Compound  Space group  Case  Method  Remark  Result
hydroxylated monoclinic HfO2(-111) surface (2.3 terminal OH/nm², 2.3 bridging OH/nm²)  -  C atom (bonded to 3 H and N) of intact adsorbed MeNH2, surface coverage 0.76 nm⁻²  r²SCAN on r²SCAN+rVV10 geometries  -  C Bader charge (ground state) 0.36 e; q_Bader(C) with the core hole (hole charge included) -0.78 e; number of electrons gained by the adsorbate on core-hole formation from Bader analysis, which overestimates the charge transfer 0.13
dried amorphous SiO2, with strained, exposed Si and 1.4 free OH per nm²  -  C atom (bonded to H, 2 C and Hf; one of 10 alike) of intact adsorbed HfCp2Cl2, coverage 0.69 per nm²  r²SCAN on r²SCAN+rVV10 geometries  one small patch, and a learned potential made the glass; the surface is metastable, as it has a lower form  C Bader charge (ground state) -0.08 e; q_Bader(C) with the core hole (hole charge included) -1.27 e; number of electrons gained by the adsorbate on core-hole formation from Bader analysis, which overestimates the charge transfer 0.13; range (max − min) of C 1s shifts over like atoms in the initial-state approximation 0.54 eV
4H-SiC  P63mc  O_C–Al_Si center, 4H, q = +1, Si site (4 × C at 1.88–1.89 Å) + C site (4 × Si at 1.88–1.90 Å)  r²SCAN  -  average net Bader charge of 2 carbon atoms at a distance of 3.9 Å from the defect centre -2.73 e; average net Bader charge of 3 silicon atoms at a distance of 3.9 Å from the defect centre 2.74 e
pristine cobalt (0001) substrate  -  C atom (bonded to O and W; one of 3 alike) of intact adsorbed W(CO)6, surface coverage 1.19 nm⁻²  r²SCAN on r²SCAN+rVV10 geometries  at best metastable, as a reacted form is lower  C Bader charge (ground state) 0.88 e; q_Bader(C) with the core hole (hole charge included) 0.22 e; number of electrons gained by the adsorbate on core-hole formation from Bader analysis, which overestimates the charge transfer 0.91
O(2×2)/Ru(0001) surface with hcp-site O at 1/4 ML coverage  -  C atom (bonded to 3 H and N; C-N 1.46 Å) of intact adsorbed SiH2(NMe2)2, surface coverage 0.99 nm⁻²  r²SCAN on r²SCAN+rVV10 geometries  at best metastable, as a reacted form is lower; a bond of the surface opens  C Bader charge (ground state) 0.33 e; q_Bader(C) with the core hole (hole charge included) -0.78 e; number of electrons gained by the adsorbate on core-hole formation from Bader analysis, which overestimates the charge transfer 0.48
clean Si0.5Ge0.5(100)-p(2×2) with buckled dimers  -  C atom (in CO; bonded to O, and to Si of the surface) of reacted Mo(CO)6 (split into C5MoO5 (on Ge and Si) and CO (on Si)), surface coverage 0.82 nm⁻²  r²SCAN on r²SCAN+rVV10 geometries  one random arrangement of the alloy; other products may be lower  C Bader charge (ground state) 0.64 e
hydroxylated α-Al2O3(0001) (15.3 bridging OH/nm²)  -  C atom (in a molecule with no bond to the surface; bonded to 2 H and 2 C; one of 2 alike) of intact adsorbed BuOH, surface coverage 0.73 nm⁻²  r²SCAN on r²SCAN+rVV10 geometries  -  C Bader charge (ground state) 0.06 e; q_Bader(C) with the core hole (hole charge included) -1.06 e; number of electrons gained by the adsorbate on core-hole formation from Bader analysis, which overestimates the charge transfer 0.06; range (max − min) of C 1s shifts over like atoms in the initial-state approximation 0.13 eV